Calculated properties

r2SCAN+SOC gives substitutional Al on the In site in InRh4NbMg2 (space group P4/mmm) (substituted fraction x = 1/4) (remark: doubtful: it includes the strain energy of another functional's geometry) an energy of substitution of -0.94 eV.